Calculated properties

| formula | case | functional | remark | result |
|---|---|---|---|---|
| breakup of surface-bound SiClF3 into surface-bound SiClF2 and F fragments on (021)-oriented, Si-terminated C49 TiSi2 (crystal axes chosen so that a < c < b) | - | RPBE//rev-vdW-DF2 | DFT didn't follow the whole path; the reactant is unbound in this method, so this means little | intrinsic activation energy of the surface step, from the adsorbed reactant 0.86 eV |
| bond-breaking step (CH3)2NNH2* → CH3N(CH2)NH2* + hydrogen adatom on molybdenum (110) with a preadsorbed CH2CHCHCH2 density of 1.8 nm⁻² | 1.12 nm² cell | optB88-vdW//rev-vdW-DF2 | the same calculation in rev-vdW-DF2 missed its lab check on clean surfaces' barriers | intrinsic activation energy of the surface step, from the adsorbed reactant 0.43 eV; ΔE_TS relative to the clean surface (gas-phase reference for both) 0.21 eV |
| the reaction Ru(dmbd)(CO)2* → Ru(CO)2* + dmbd* on Ru(10-15) | dmbd: 2,3-dimethylbutadiene | RPBE//rev-vdW-DF2 | a bond is so stretched that an adsorbate may be little more than its pieces | intrinsic activation energy of the surface step, from the adsorbed reactant 0.39 eV |
| reaction Mo(NH)* → Mo* + NH* on Mo/N-terminated β-Mo2N(001) | - | rev-vdW-DF2 | this method missed its lab check; the program warned about an electronic state; the saddle has no imaginary mode on a rigid slab; the barrier may be too low, as DFT didn't follow the whole path | intrinsic activation energy of the surface step, from the adsorbed reactant 0.89 eV |
| the reaction BH2N(C(CH3)(NCH(CH3)2))(CH(CH3)2)* → BHN(C(CH3)(NCH(CH3)2))(CH(CH3)2)* + H* on Co(0001) | - | r2SCAN+rVV10//rev-vdW-DF2 | the same calculation in rev-vdW-DF2 missed its lab check; its magnetic state may differ from rev-vdW-DF2's | intrinsic activation energy of the surface step, from the adsorbed reactant 0.53 eV; energy of the activated complex relative to the reactant in the gas phase -2.13 eV |
| dissociation of adsorbed WOCl3 into WCl3* and O* on Si-terminated t-WSi2(112) (tetragonal) | - | RPBE//rev-vdW-DF2 | the surface itself rearranges; the saddle has no imaginary mode on a rigid slab; further bonds break past the saddle | intrinsic activation energy of the surface step, from the adsorbed reactant 0.21 eV |
| reaction IrF* → Ir* + F* on Ir(211) precovered with 5.5 F per nm² | 1.09 nm² cell | RPBE//rev-vdW-DF2 | the barrier may be too high, as the path starts above the reactants' lowest state | intrinsic activation energy of the surface step, from the adsorbed reactant 2.12 eV; ΔE_TS relative to the clean surface (gas-phase reference for both) 2.11 eV |
| the reaction Al(C2H5)3* → Al(C2H5)2* + C2H5* on Al/Ni-terminated NiAl(110) precovered with 3.0 (Cp) per nm² | 1.64 nm² cell | rev-vdW-DF2 | this method missed its lab check on clean surfaces' barriers | intrinsic activation energy of the surface step, from the adsorbed reactant 1.45 eV; energy of the activated complex relative to the reactant in the gas phase 0.51 eV |
| the reaction Al(C2H5)2(Cp)* → Al(C2H5)2* + (Cp)* on Al/Rh-terminated RhAl(110) | - | RPBE//rev-vdW-DF2 | - | intrinsic activation energy of the surface step, from the adsorbed reactant 0.54 eV; energy of the activated complex relative to the reactant in the gas phase 0.08 eV |
| *SiCl2 → *SiCl + *Cl on the Ni/Si-terminated NiSi(111) facet | - | optB88-vdW//rev-vdW-DF2 | the same calculation in rev-vdW-DF2 missed its lab check | intrinsic activation energy of the surface step, from the adsorbed reactant 0.46 eV; energy of the activated complex relative to the reactant in the gas phase -1.94 eV |
| dissociation of adsorbed MoOI into MoI* and O* on Si-terminated t-MoSi2(112) (tetragonal) | - | rev-vdW-DF2 | this method missed its lab check | intrinsic activation energy of the surface step, from the adsorbed reactant 0.98 eV |
| reaction Ti(CH3CH(CH3)O)3(CH3C(CH3)O)* → Ti(CH3CH(CH3)O)3* + CH3C(CH3)O* on Al-terminated γ-TiAl(110) | - | r2SCAN+rVV10//rev-vdW-DF2 | the same calculation in rev-vdW-DF2 missed its lab check; the barrier may be too low, as DFT didn't follow the whole path; the slab's lower magnetic state isn't used | intrinsic activation energy of the surface step, from the adsorbed reactant 1.19 eV |
| the reaction SiH2I2* → SiHI2* + H* on Si-terminated MnP-type RhSi(011) (axes b < a < c) | - | optB88-vdW//rev-vdW-DF2 | the same calculation in rev-vdW-DF2 missed its lab check; it probably has a faster way to split; the saddle is mainly another motion than the bond's breaking | intrinsic activation energy of the surface step, from the adsorbed reactant 0.07 eV; energy of the activated complex relative to the reactant in the gas phase -0.76 eV |
| decomposition of adsorbed cyclo[C(CH2CH3)(SiI3)CHCHCHCH] to surface-bound ethylcyclopentadienyl and SiI3 on the ruthenium/silicon-terminated (110) face of CsCl-structured RuSi | - | optB88-vdW//rev-vdW-DF2 | the same calculation in rev-vdW-DF2 missed its lab check; a lower path, on which other bonds change too, may exist; only an estimate, as no saddle converged | intrinsic activation energy of the surface step, from the adsorbed reactant 0.66 eV; energy of the activated complex relative to the reactant in the gas phase -0.81 eV |
| scission of H2O* into OH* and H* on the (011) face of PtSi terminated by Si (axes b < a < c) | - | rev-vdW-DF2 | this method missed its lab check | intrinsic activation energy of the surface step, from the adsorbed reactant 0.30 eV; energy of the activated complex relative to the reactant in the gas phase -0.24 eV |
| Al(CH3CH(CH2)CH3)3I* → Al(CH3CH(CH2)CH3)2I* + CH3CH(CH2)CH3* on the Al-terminated Al3Ti(110) surface | - | r2SCAN+rVV10//rev-vdW-DF2 | the same calculation in rev-vdW-DF2 missed its lab check | intrinsic activation energy of the surface step, from the adsorbed reactant 0.97 eV |
| dissociation step *Ir(CH2CHCH2)3 → *Ir(CH2CHCH2)2 + *CH2CHCH2 on the (110) facet of IrAl terminated by both Al and Ir | - | optB88-vdW//rev-vdW-DF2 | the same calculation in rev-vdW-DF2 missed its lab check; only an estimate, as no saddle converged | intrinsic activation energy of the surface step, from the adsorbed reactant 0.76 eV; energy of the activated complex relative to the reactant in the gas phase 0.00 eV |
| RhO(acac)(a) → RhO(a) + acac(a) on rhodium(111) | acac: acetylacetonate | r2SCAN+rVV10//rev-vdW-DF2 | the same calculation in rev-vdW-DF2 missed its lab check; DFT didn't follow the whole path; the slab's lower magnetic state isn't used | intrinsic activation energy of the surface step, from the adsorbed reactant 1.30 eV |
| the reaction Al(CH3CH(CH2)CH3)I2* → AlI2* + CH3CH(CH2)CH3* on Al-terminated θ-CuAl2(001) | - | rev-vdW-DF2 | this method missed its lab check | intrinsic activation energy of the surface step, from the adsorbed reactant 0.83 eV; energy of the activated complex relative to the reactant in the gas phase -1.27 eV |
| Al(CH3)Cl2* → Al(CH3)Cl* + Cl* on the Al-terminated RuAl(100) surface | - | rev-vdW-DF2 | this method missed its lab check | intrinsic activation energy of the surface step, from the adsorbed reactant 0.53 eV; energy of the activated complex relative to the reactant in the gas phase -1.67 eV |
| *SiH3N(CH3)2 → *SiH2N(CH3)2 + *H on the Co/Si-terminated CoSi(100) facet | - | r2SCAN+rVV10//rev-vdW-DF2 | the same calculation in rev-vdW-DF2 missed its lab check; it probably has a faster way to split; the slab's lower magnetic state isn't used | intrinsic activation energy of the surface step, from the adsorbed reactant 0.09 eV; energy of the activated complex relative to the reactant in the gas phase -2.25 eV |
| surface reaction CH2C(CH2)NH* → CH2C(CH2)N* + H* on the Ni-terminated δ-Ni2Si(100) surface (axes b < a < c) | - | rev-vdW-DF2 | this method missed its lab check | intrinsic activation energy of the surface step, from the adsorbed reactant 1.07 eV |
| CNH2* → CNH* + H* on the Si-terminated NiSi2(111) surface | - | r2SCAN+rVV10//rev-vdW-DF2 | the same calculation in rev-vdW-DF2 missed its lab check | intrinsic activation energy of the surface step, from the adsorbed reactant 0.74 eV |
| the reaction Al(CH2CHCH2)I2* → AlI2* + CH2CHCH2* on Al/Co-terminated CoAl(110) | - | optB88-vdW//rev-vdW-DF2 | the same calculation in rev-vdW-DF2 missed its lab check; an adsorbate has partly split; close to its periodic image, so may depend on the cell's size; only an estimate, as no saddle converged | intrinsic activation energy of the surface step, from the adsorbed reactant 0.60 eV |
| scission of CH2CNH* into CH2CN* and H* on the (011) face of IrSi terminated by Si (axes b < a < c) | - | r2SCAN+rVV10//rev-vdW-DF2 | the same calculation in rev-vdW-DF2 missed its lab check | intrinsic activation energy of the surface step, from the adsorbed reactant 1.66 eV; energy of the activated complex relative to the reactant in the gas phase -1.29 eV |
| acetylacetonate ligand transfer to the Al/Sc-terminated Al3Sc(111) surface (AlH(acac)* → AlH* + acac*) | acac: acetylacetonate | rev-vdW-DF2 | this method missed its lab check; DFT didn't follow the whole path | intrinsic activation energy of the surface step, from the adsorbed reactant 0.67 eV |